First-principles data

Calculations on the BiBrSr4Te2(100) surface (I4/mmm) (thickness t = 16.4 Å) with AM05 yield an E_vac − E_CBM of 1.9 eV.
With HSE, we obtain for the Cs2SnTe4Zn2(010) surface (C2/m) (thickness t = 9.0 Å) an E_vac − E_CBM of 2.5 eV.